Sb substituting for Bi in free-standing monolayer BiOCl by dielectric-dependent range-separated hybrid r²SCAN (remark: a charge is only barely stable) => stable defect charge q (EF = midgap) 0.00 e, q_max (stable charge states) 2 e, lowest accessible stable charge state q -2 e
W_ad on free-standing ML 2H-WSe2 at 4% tensile biaxial strain by HSE06 => stable defect charge q (EF = midgap) 0.00 e, q_max (stable charge states) 1 e, lowest accessible stable charge state q 0.00 e
Cl_ad on free-standing ML 2H-WS2 at 2% tensile biaxial strain by dielectric-dependent range-separated hybrid r²SCAN => stable defect charge q (EF = midgap) 0.00 e, q_max (stable charge states) 1 e, lowest accessible stable charge state q -1 e
vanadium on Mo's site beside O on Te's site in free-standing monolayer 2H-MoTe2 by rev-vdW-DF2 => stable defect charge q (EF = midgap) -1 e
OH on S's site in free-standing monolayer MoSSe (Janus 2H) by rev-vdW-DF2 => stable defect charge q (EF = midgap) 1 e
Se on S's site in free-standing monolayer PdS2 (pentagonal) by r²SCAN+rVV10 => stable defect charge q (EF = midgap) 0.00 e
interstitial Cl inside the layer in free-standing monolayer ZrNCl (β) by dielectric-dependent range-separated hybrid r²SCAN (remark: a further charge may be stable; its charges may be different centres) => stable defect charge q (EF = midgap) 1 e, q_max (stable charge states) 2 e, lowest accessible stable charge state q -1 e
complex of Hf_Mo and a nearby H adatom in unsupported monolayer 2H-MoSe2 by r²SCAN+rVV10 => stable defect charge q (EF = midgap) -1 e
Fe on Pt's site in free-standing monolayer 1T-PtS2 by dielectric-dependent range-separated hybrid r²SCAN => stable defect charge q (EF = midgap) 0.00 e, q_max (stable charge states) 1 e, lowest accessible stable charge state q -1 e
Zr adatom on free-standing monolayer h-BN by r²SCAN+rVV10 => stable defect charge q (EF = midgap) 0.00 e
chromium ad-atom on a free-standing InSe sheet one layer thick by dielectric-dependent range-separated hybrid r²SCAN => stable defect charge q (EF = midgap) 1 e, q_max (stable charge states) 1 e, lowest accessible stable charge state q -1 e
CO_S in free-standing monolayer 1T-HfS2 by rev-vdW-DF2 => stable defect charge q (EF = midgap) 0.00 e